DFT results

Crystal & Symmetry & System & Theory & Formation energy per atom [eV/atom] \\
\hline
InSbSe & #11 & - & r²SCAN+rVV10 & -0.41 \\
InGe (indium germanide) & #216 & - & r²SCAN+rVV10 & 0.28 \\
CTe2 & I-42d & no spin & r²SCAN+rVV10 & 0.94 \\
PbTiO4 (lead titanium oxide) & #109 & - & r2SCAN & -2.07 \\